formula & space group & functional & result \\
\hline
Cu$_{2}$CeTl$_{2}$Se$_{4}$ & C2/m & r2SCAN + SOC & r2SCAN E$_{g}$ w/ SOC 0.22 eV \\
Ca$_{3}$AuAl$_{3}$Si$_{2}$ & P$\bar{6}$2m & r²SCAN & average Bader volume of Ca 13.4 Å3; average Bader volume of Au 36.8 Å3; average Bader volume of Al 12.7 Å3; average Bader volume of Si 33.8 Å3 \\
Ba$_{3}$Au$_{4}$Zn$_{2}$ & C2/m & r²SCAN & Fermi-level density of states g(E$_{F}$) in the presence of SOC 0.66 per eV per atom \\
AgAuZn2 & Cm & r²SCAN & g(E$_{F}$) 0.23 per eV per atom \\